Compound & Space group & System & Theory & Remark & Result \\
\hline
H$_2$O$_2$-mediated cleavage of the Si-N bond of the silicon nitride cluster model SiF$_3$-N(SiH$_3$)$_2$ in water, the O-O bond of H$_2$O$_2$ staying intact & - & 3 further explicit waters, etchant at 1 mol/L, an alternative to the lowest path found, associative path & LC-ωPBE-D3(BJ)/SMD//B3LYP-D4 & this method missed its lab check; ωB97M-V's Si-N barriers are far below those from measured etch rates & Gibbs energy barrier at 25 °C (largest rise from the reactants or any minimum reached first) 51.9 kJ/mol \\
AlN in the NaCl (B1) structure containing 16.7% gallium and 16.7% gadolinium on the metal sites & - & stress-free, one quasi-random Al32Ga8Gd8N48 cell & r²SCAN+rVV10 & - & mean Bader charge of Al 2.51 e; mean Bader charge of Gd 1.91 e; mean Bader charge of Ga 1.66 e; mean Bader charge of N -2.27 e \\
α-cristobalite SiO$_2$(101) surface with 4.9 single silanol groups per nm² & - & C atom (in C4H12NO3Si; bonded to 3 H and O) of the adsorbed product of the step O-SiMe2(NMe2)* + O3 → O-SiMe(NMe2)(OOOMe)* (earlier: SiMe2(NMe2)2 binds at O-H and loses NMe2 as HNMe2), coverage 0.61 per nm² & r²SCAN+rVV10 & the product may have lower forms & bond length C-H 1.09 Å; bond length C-O 1.43 Å; height above the adsorbate-free surface's top heavy atom 1.3 Å \\
ruthenium metal (Ru) & P6$_3$/mmc & Al-B pair (Al on Ru's site and interstitial B), 96-site supercell, 2.10 Å apart, sharing 2 host neighbours, B beside 5 Ru & RPBE on rescaled r²SCAN geometries & not checked against measurements; the interaction reaches far, so further shells and periodic images may matter; may not be converged with the k-mesh & binding energy (positive if they attract) -0.073 eV \\
SiCl$_3$F surface species on C54-TiSi$_2$(131) with Si and Ti in the outermost layer (axis lengths a < b < c) & - & - & detailed balance with unit sticking on optB88-vdW//rev-vdW-DF2 & the same calculation in rev-vdW-DF2 missed its lab check on binding energies & log10 of the desorption rate constant in s⁻¹ (200 °C) 8.0; log10 of the desorption rate constant in s⁻¹ (300 °C) 9.4; log10 of the desorption rate constant in s⁻¹ (400 °C) 10.3 \\
amorphous HfO2 with 6.7 F per nm² & - & ligand transfer F* + Al(C2H5)3 → C2H5* + AlF(C2H5)2, which hands C2H5 to a top Hf atom (originally bonded to 5 F and 1 O), 1.19 nm² cell & HSE06-D3(BJ)//r²SCAN+rVV10 & r2SCAN+rVV10 missed its lab check on barriers; a higher saddle may lie on the way; a lower path may exist; a more strongly bound state lies off this path; one patch of a glass that a learned potential made; the barrier may be largely the molecule's release from another site; the surface is metastable, as it has a lower form & overall barrier (largest rise from any state to a later one, desorption included) 1.95 eV \\
RuCp2 adsorbed on bare Pd(111) & - & coverage 0.95 per nm², intact & r²SCAN+rVV10 & partly dissociated, with a bond stretched by over 18% & shortest bond from adsorbate Ru to surface Pd 2.46 Å; shortest bond from adsorbate C to surface Pd 2.09 Å; largest change in Ru-C bond length on adsorption 2.202 Å; largest change in C-C bond length on adsorption 0.067 Å; largest change in C-H bond length on adsorption 0.019 Å \\
one adsorbed rhodium atom at a step with a triangular microfacet (B type) on the (111) surface of silver & - & - & transition-state theory on r²SCAN+rVV10 & this method missed its lab check on barriers; the adatom is metastable, as it's lower once it enters or rearranges the surface & rate per path of hopping along the step's foot (25 °C) 90000 s⁻¹; rate per path of hopping along the step's foot (100 °C) 2.7e+06 s⁻¹; rate per path of hopping along the step's foot (250 °C) 1.3e+08 s⁻¹; rate per path of hopping along the step's foot (400 °C) 1.2e+09 s⁻¹ \\
4H-silicon carbide & P6$_3$mc & beryllium-on-silicon substitution adjacent to a titanium-on-silicon substitution, on the hexagonal site of Si and the quasi-cubic site of Si, net spin 2 μB at charge 0 and 1 μB at charge -1 & HISS & the spin is unsure; from an extrapolated curve; such barriers missed their lab check, and real ones can be far lower & classical capture barrier from the configuration-coordinate curves (electron capture at charge 0) 1.95 eV; classical capture barrier from the configuration-coordinate curves (hole capture at charge -1) 0.02 eV \\
CuCl(110) & - & reaction Cu(SMe2)* + SMe2(g) → Cu(SMe2)2* at a top Cu atom (originally bonded to 3 Cl), 1.60 nm² cell & HSE06-D3(BJ)//r²SCAN+rVV10 & not checked against measurements; the whole slab distorted, so it may not be the real surface & reaction energy of the ligand's uptake -0.84 eV \\
Si dangling-bond defect of the Si_2O≡Si type near the interface of Al$_2$O$_3$ on Si(001) & - & 0.6 Å into the Si from interface 1, the upper (001) face of Si against Al2O3, total charge 0, reaction: among the atoms of Si-H + HCl, a step that breaks Si-H and O-H and forms Si-Cl, Al-O and H-H & DFT-r2SCAN & one path at one site in one model; a more direct path may be much lower; the products have a lower arrangement; only H's modes are counted; not checked against measurements & zero-point correction to the forward barrier (with hydrogen) -0.088 eV; zero-point correction to the forward barrier (with deuterium) -0.063 eV; zero-point correction to the reverse barrier (with hydrogen) -0.014 eV; zero-point correction to the reverse barrier (with deuterium) -0.010 eV; zero-point correction to the reaction energy (with hydrogen) -0.074 eV; zero-point correction to the reaction energy (with deuterium) -0.053 eV \\
the aqueous cleavage of the Si-H bond of SiH(GeH3)(OH)-H (a cluster model of SiGe) by F⁻ & - & 3 further explicit waters, etchant at 1 mol/L, associative path & PBE0-D3(BJ)/SMD//B3LYP-D4 & this method missed its lab check & Gibbs energy of the reactant complex relative to the separated reactants (25 °C) 11.4 kJ/mol; Gibbs energy of the first intermediate relative to the separated reactants (adduct, 25 °C) 34.6 kJ/mol; Gibbs energy of the second intermediate relative to the separated reactants (with the bond broken and a new group on the center, 25 °C) 73.8 kJ/mol; Gibbs energy of the third transition state relative to the separated reactants (2 H transfers, 25 °C) 73.9 kJ/mol; Gibbs energy of the product complex relative to the separated reactants (25 °C) -39.7 kJ/mol \\
amorphous-phase InGaZnO$_4$ & - & Ga atom (bonded to 4 O; 3.10 Å from the defect) at an O vacancy holding one H (charge -1; as H on metal; the missing O was bonded to 1 In, 1 Ga and 1 Zn; nearest metals Zn at 1.7 Å, In at 1.9 Å, Ga at 2.3 Å, Ga at 2.6 Å and Ga at 3.1 Å) & DFT-r2SCAN & not checked against measurements; a learned potential made the glass; it may ionize in a larger cell; metals trap two of the electrons, and in HSE06 such forms are almost never as stable as charge +1; without the cell's charged background, about 0.2 eV higher per unit of positive charge; with the core hole its sign may differ & initial-state Ga 1s binding-energy shift (relative to its element's mean in the defect-free film) -0.23 eV; initial-state Ga 1s binding-energy shift (relative to the same atom without the defect) -0.17 eV \\
clean NiO(100) & - & reaction NiCl2* + NH3(g) → NiCl2(NH3)* at a top Ni atom (originally bonded to 5 O), 1.38 nm² cell & ωB97M-V//r²SCAN+rVV10 & not checked against measurements & reaction energy of the ligand's uptake -1.06 eV \\
bond-breaking step CH$_3$CH(CH$_3$)OH* → CH$_3$C(CH$_3$)OH* + H* on fluorine-precovered rhodium (111), 9.9 F nm⁻² & - & 1.01 nm² cell & harmonic transition-state theory on optB88-vdW//rev-vdW-DF2 & the same calculation in rev-vdW-DF2 missed its lab check on clean surfaces' barriers; the barrier may be too high, as the path starts above the reactants' lowest state; any barrier to entering the layer is left out; only an estimate, as no saddle converged; may be too fast, as any rise to the separated fragments isn't counted & log10 of the reaction probability per collision from the gas (300 °C, if the layer doesn't block it) -0.5 \\
WCl$_5$ adsorption on fluorinated bixbyite Y$_2$O$_3$(111), bridging F coverage 3.1 nm⁻² & - & coverage 0.52 per nm², intact & RPBE-D3//r²SCAN+rVV10 & not checked against measurements & adsorption energy (negative if bound) -2.73 eV \\